Calculated properties

V4Co4Sn3Si (No. 215) / PET-OMat-S (machine-learned potential) / formation energy -0.20 eV/atom
LaLuTaNbO8 (No. 3) / MACE-MPA-0 (machine-learned potential) / formation energy -3.34 eV/atom
CoNiAl2 (No. 25) / PET-OMat-S (machine-learned potential) / formation energy -0.36 eV/atom
CsKTl2O2 (No. 2) / r2SCAN+rVV10 (remark: doubtful: it includes the strain energy of another functional's geometry) / formation energy -1.11 eV/atom
BiSb3Te6 (Pm), sheet, 1 layer / PBE+D3(BJ) / formation energy -0.06 eV/atom
Cu6In3Sc2GaO12 (No. 162) / DFT-PBE (remark: doubtful: it includes the strain energy of another functional's geometry) / formation energy -1.53 eV/atom
ordered Sn0.2Ge0.1Si0.7 (No. 8) / PET-OMAD-S (machine-learned potential) / formation energy 0.08 eV/atom
GaAl5N6 (P31m) / SevenNet-l3i5 (machine-learned potential) / formation energy -1.30 eV/atom
Mg4SSeTe2 (No. 6) / PET-OMat-S (machine-learned potential) / formation energy -1.09 eV/atom
NbSb2O7F (Cmmm) / DFT (LDA) / formation energy -2.00 eV/atom
Ti2ZrCN2 (No. 156) / PET-OMat-S (machine-learned potential) / formation energy -1.47 eV/atom
ordered RuP0.5As0.5 (No. 26) / MACE-MPA-0 (machine-learned potential) / formation energy -0.40 eV/atom
Ta2Nb2V2C5N (No. 6) / DFT-PBE (remark: doubtful: it includes the strain energy of another functional's geometry) / formation energy -0.19 eV/atom
ScIn2AlO6 (Cm) / DFT (LDA) / formation energy -2.63 eV/atom
HfZrTiSe6 (No. 149) / PBE+D3(BJ) / formation energy -1.25 eV/atom
InGaSeTe (No. 8) / PET-OMat-S+D3(BJ) (machine-learned potential) / formation energy -0.37 eV/atom
YGaPb (No. 189) / SevenNet-0 (machine-learned potential) / formation energy -0.46 eV/atom
Cd2Hg3Zn3S8 (No. 156) / DFT-PBE / formation energy -0.47 eV/atom
WMo3S6Se2 (No. 6) / PET-OMat-S+D3(BJ) (machine-learned potential) / formation energy -0.91 eV/atom
ordered Hf2Al0.75Ga0.25 (No. 89) / SevenNet-l3i5 (machine-learned potential) / formation energy -0.32 eV/atom
Ta3Br8 (No. 164) / PBE+D3(BJ) / formation energy -1.05 eV/atom
strontium chromium rhenium oxide (No. 225) / SCAN (remark: doubtful: it includes the strain energy of another functional's geometry) / formation energy -2.64 eV/atom
Ga3Al3As2Sb4 (Cm) / DFT-r2SCAN (remark: doubtful: it includes the strain energy of another functional's geometry) / formation energy -0.31 eV/atom
Hf2Sn2S3Se5 (No. 8), freestanding sheet, 1 monolayer / PET-OMat-S+D3(BJ) (machine-learned potential) / formation energy -0.86 eV/atom